formula; symmetry; system; method; remark; result
reduced-density amorphous InGaZnO4 (ρ = 4.75 g cm⁻³); -; "In atom (bonded to 5 O and 1 H; to 6 O without the defect; 2.11 Å from the defect) at an O vacancy holding one H (charge +1; as H on metal; the missing O was bonded to 2 In and 1 Zn; nearest metals In at 1.7 Å, In at 2.4 Å, Ga at 3.1 Å, Zn at 3.3 Å and In at 3.6 Å)"; r²SCAN; "not checked against measurements; a learned potential made the glass; without the cell's charged background, about 0.2 eV higher per unit of positive charge; with the core hole its sign may differ"; "In 1s binding energy shift without final-state effects, relative to the In average in the defect-free film 0.33 eV; In 1s binding energy shift without final-state effects, relative to the same atom in the absence of the defect 0.12 eV"
loss of H⁺ from the neutral complex [Ge(C2H3O2)(OH)3(H2O)] to give [Ge(C2H3O2)(OH)4]⁻ in water; -; ligand, in any protonation state: acetate; r²SCAN-D4/SMD//B3LYP-D4 with no outer waters and a literature proton hydration energy; "the same calculation in ωB97M-V/SMD missed its lab check; the method's mean absolute error on like measurements is 4.0 log units"; acidity constant pK_a at 25 °C 1.1
wurtzite AlN with Ca on 16.7% of the cation sites and Si on 16.7% of the cation sites; -; (0001) film at +1% biaxial strain, one quasi-random Al32Ca8Si8N48 cell, single domain; r²SCAN+rVV10; not checked against measurements; "stress-form piezoelectric constant (e33) 1.26 C/m2; stress-form piezoelectric constant (e31) -0.49 C/m2; stress-form piezoelectric constant (e15) -0.29 C/m2; effective e31 of a clamped film -0.94 C/m2"
B4C; Cm; interstitial Mo; HSE; "a lower state may be missing; a charge may not be stable; this method missed its lab check on levels"; PL FWHM (300 K, electron capture, initial charge +1) 0.28 eV